Simulation summary

Crystal	Symmetry	Method	(ρλ)_max (worst transport axis) [×10⁻¹⁶ Ω m²]
YNi2Sn3	I4/mmm	DFT (r2SCAN)	36.4